compound & space group & functional & result \\
\hline
TaGeNi12Ga2 & I4/mmm & SG4 & density of states within about 0.4 eV of the Fermi level 0.785 states/eV per atom \\
Ca2ZnSi & Fm-3m & HSE & formation energy -0.31 eV/atom \\